Computed values

| Compound | Case | Theory | Remark | Quadrupole coupling constant C_Q of ¹¹⁵In [MHz] |
|---|---|---|---|---|
| amorphous InGaZnO4 (a-InGaZnO4) | In atom (bonded to 4 O; to 5 O without the defect; 2.74 Å from the defect) at an O vacancy (charge 0; the missing O was bonded to 2 In, 1 Ga and 1 Zn; nearest metals In at 1.8 Å, Zn at 1.9 Å, Ga at 2.2 Å, In at 2.7 Å and Zn at 3.2 Å) | LAK on r2SCAN geometries | such values missed their lab check, which had only other elements; a learned potential made the glass; the sign means little, as η is near 1 | 254 |